First-principles data

Q: What does r²SCAN give for Mg3ZnO4 in P4/mmm?
A: The band edge's slope at 300 K (valence edge at a fixed lattice) is 0.16 meV/K, the band edge's zero point shift (valence edge at a fixed lattice) is 242 meV and the band edge's shift at 300 K (valence edge at a fixed lattice) is 257 meV.

Q: What does r²SCAN give for Al2CO in R-3m?
A: The band edge's slope at 300 K (conduction edge at a fixed lattice) is -0.26 meV/K, the band edge's zero point shift (conduction edge at a fixed lattice) is -187 meV and the band edge's shift at 300 K (conduction edge at a fixed lattice) is -224 meV.

Q: What does r²SCAN give for stannite Cu2HgGeS4?
A: The band edge's slope at 300 K (conduction edge at a fixed lattice) is -0.03 meV/K, the band edge's zero point shift (conduction edge at a fixed lattice) is -21 meV and the band edge's shift at 300 K (conduction edge at a fixed lattice) is -22 meV.

Q: What does r²SCAN give for 2H-MoS2?
A: The band edge's slope at 300 K (valence edge at a fixed lattice) is -0.01 meV/K, the band edge's zero point shift (valence edge at a fixed lattice) is 2 meV and the band edge's shift at 300 K (valence edge at a fixed lattice) is 0.00 meV.